crystal	system	functional	remark	result
the reaction Mo(CH2CHCH2)Cp(CO)2* → Mo(cyclo[CCHCHCHCH])(CH2CHCH2)(CO)2* + H* on Mo(110) precovered with 1.1 (Cp) per nm²	1.75 nm² cell	optB88-vdW//rev-vdW-DF2	the same calculation in rev-vdW-DF2 missed its lab check on clean surfaces' barriers	energy of the transition state relative to the gas-phase reactant -3.90 eV; energy of the transition state less that on the clean surface, both relative to the gas -0.09 eV
reaction Ru(C6H6)(chd)* → Ru(cyclo[CCHCHCHCHCH])(chd)* + H* on Ru(0001) precovered with 10.1 H per nm²	1.59 nm² cell, chd: 1,3-cyclohexadiene	r²SCAN+rVV10//rev-vdW-DF2	the same calculation in rev-vdW-DF2 missed its lab check on clean surfaces' barriers; the search may have missed a lower arrangement of the layer; any barrier to entering the layer is left out	energy of the transition state relative to the gas-phase reactant -1.02 eV